Simulation summary

Calculations on the gas-phase exchange Pt(CH3)2(cod) + GeH4 = PtH(CH3)(cod) + GeH3CH3 (cod: 1,5-cyclooctadiene) with PBE0-D3(BJ)//ωB97X-D3(BJ) (remark: not checked against measurements) yield a ΔH_rxn at 298 K of -23.4 kJ mol⁻¹.
Calculations on the vapor-phase conversion of TaH2Cl3 and SiH4 into TaH3Cl2 and SiH3Cl by exchange of ligands with CCSD(T)//ωB97X-D3(BJ) (remark: not checked against measurements) yield a ΔH_rxn at 298 K of 61.6 kJ mol⁻¹.
With PBE0-D3(BJ)//ωB97X-D3(BJ), we obtain for the gas-phase formation of Rh(PH2)F5 and HF from RhF6 and PH3 by protonolysis (remark: the same calculation in ωB97M-V missed its lab check on transition metals' reaction enthalpies; a species has a lower, rearranged form; a species is a high-lying quartet, not what would really form) a ΔH_rxn at 298 K of -181.7 kJ mol⁻¹.
With r2SCAN-D4//ωB97X-D3(BJ), we obtain for the gas-phase oxidative addition Rh(CH2CHCH2)(CO)2 + CH3CH2I → Rh(CH2CHCH2)(C2H5)I(CO)2 (remark: the same calculation in ωB97M-V missed its lab check on transition metals' reaction enthalpies; the path may end in a higher isomer of the product) a ΔH_rxn at 298 K of -43.7 kJ mol⁻¹.
With ωB97M-V//ωB97X-D3(BJ), we obtain for gas-phase abstraction from SiH2Cl2 by GeH3 to form SiH2Cl and GeH3Cl a ΔH_rxn at 298 K of 60.5 kJ mol⁻¹, a reaction Gibbs energy Δ_rG at 100 °C and 1 bar of 56.9 kJ mol⁻¹, a reaction Gibbs energy Δ_rG at 200 °C and 1 bar of 56.0 kJ mol⁻¹, a reaction Gibbs energy Δ_rG at 300 °C and 1 bar of 55.1 kJ mol⁻¹ and a reaction Gibbs energy Δ_rG at 400 °C and 1 bar of 54.1 kJ mol⁻¹.
With CCSD(T)//ωB97X-D3(BJ), we obtain for the gas-phase formation of W(NH2)2Cl4 and HCl from W(NH2)Cl5 and NH3 by protonolysis (remark: the same calculation in ωB97M-V missed its lab check on transition metals' reaction enthalpies) a ΔH_rxn at 298 K of -17.7 kJ mol⁻¹.
Calculations on the vapor-phase conversion of ScHCl2 and BH3 into ScH2Cl and BH2Cl by exchange of ligands with CCSD(T)//ωB97X-D3(BJ) (remark: not checked against measurements) yield a ΔH_rxn at 298 K of 133.9 kJ mol⁻¹.
With r2SCAN-D4//ωB97X-D3(BJ), we obtain for the gas-phase addition MoO2(acac)2 + N2H4 → MoO(NH2NH)(acac)2(OH) (acac: acetylacetonate) (remark: not checked against measurements) a ΔH_rxn at 298 K of -17.6 kJ mol⁻¹.
With PBE0-D3(BJ)//ωB97X-D3(BJ), we obtain for the gas-phase formation of GeCl2(OH)2 and HCl from GeCl3OH and H2O by protonolysis a ΔH_rxn at 298 K of 27.1 kJ mol⁻¹.
With ωB97M-V//ωB97X-D3(BJ), we obtain for the gas-phase abstraction Pt(acac)2 + O → Pt(CH3C(O)CHC(CH2)O)(acac) + OH (acac: acetylacetonate) (remark: this method missed its lab check on transition metals' reaction enthalpies) a ΔH_rxn at 298 K of -34.4 kJ mol⁻¹, a reaction Gibbs energy Δ_rG at 100 °C and 1 bar of -46.2 kJ mol⁻¹, a reaction Gibbs energy Δ_rG at 200 °C and 1 bar of -49.9 kJ mol⁻¹, a reaction Gibbs energy Δ_rG at 300 °C and 1 bar of -53.7 kJ mol⁻¹ and a reaction Gibbs energy Δ_rG at 400 °C and 1 bar of -57.6 kJ mol⁻¹.
With ωB97M-V//ωB97X-D3(BJ), we obtain for gas-phase Ir(Me-amd)(CO)2 + O -> Ir(CH3NC(CH2)NCH3)(CO)2 + OH (Me-amd: N,N'-dimethylacetamidinate) (remark: this method missed its lab check on transition metals' reaction enthalpies) a ΔH_rxn at 298 K of -26.9 kJ mol⁻¹, a reaction Gibbs energy Δ_rG at 100 °C and 1 bar of -34.9 kJ mol⁻¹, a reaction Gibbs energy Δ_rG at 200 °C and 1 bar of -37.7 kJ mol⁻¹, a reaction Gibbs energy Δ_rG at 300 °C and 1 bar of -40.6 kJ mol⁻¹ and a reaction Gibbs energy Δ_rG at 400 °C and 1 bar of -43.8 kJ mol⁻¹.
With r2SCAN-D4//ωB97X-D3(BJ), we obtain for the gas-phase protolysis Hf(N(CH3)2)3Cp + HI → Hf(N(CH3)2)3I + CpH (remark: the same calculation in ωB97M-V missed its lab check on transition metals' reaction enthalpies) a ΔH_rxn at 298 K of -34.2 kJ mol⁻¹.